DFT results

RbPaS3 in Pm-3m | DD-r²SCANH with spin-orbit coupling | excess of the least direct gap over the band gap by DD-r2SCANH 0.00 eV
AgMg2InTe4 in I-4 | DD-r²SCANH with spin-orbit coupling | excess of the least direct gap over the band gap by DD-r2SCANH 0.00 eV
monoclinic Mg(ClO4)2·4H2O in #12 | DD-r²SCANH | excess of the least direct gap over the band gap by DD-r2SCANH 0.12 eV
NaLiSO4 in I-4 | DD-r²SCANH | excess of the least direct gap over the band gap by DD-r2SCANH 0.27 eV
rhombohedral YSc(OH)6 in #148 | DD-r²SCANH with spin-orbit coupling | excess of the least direct gap over the band gap by DD-r2SCANH 0.05 eV
Pb2LuSbO6 in R3 | DD-r²SCANH with spin-orbit coupling | excess of the least direct gap over the band gap by DD-r2SCANH 0.00 eV
tetragonal LiSiBO4 in #82 | DD-r²SCANH | excess of the least direct gap over the band gap by DD-r2SCANH 0.52 eV
monoclinic HgSi2O5 in #5 | DD-r²SCANH with spin-orbit coupling | excess of the least direct gap over the band gap by DD-r2SCANH 0.35 eV